Within HSEsol+SOC, In2S (P-3m1, No. 164) is found to have a theoretical energy band gap of 0.00 eV. Within B3LYP, Al2PSb (P-4m2, No. 115) (-2% equibiaxial strain in (110)) is found to have a theoretical energy band gap of 1.80 eV.